Calculated properties

Fe7Co (Immm), (001)-plane biaxial strain: +1%, cell clamped out of plane | DFT-PBEsol | calculated bandgap energy 0.00 eV
SnMgO2, free-standing 2D crystal, uniaxial Δa/a0 = -3%, with a the shortest lattice vector | PBE+D3 | calculated bandgap energy 2.72 eV
RuPtPdNi (Pmmm) | AM05 | calculated bandgap energy 0.00 eV
ordered W0.5Mo0.5Co3 (P-6m2), +2% [11-20] uniaxial strain | DFT-PBEsol | calculated bandgap energy 0.00 eV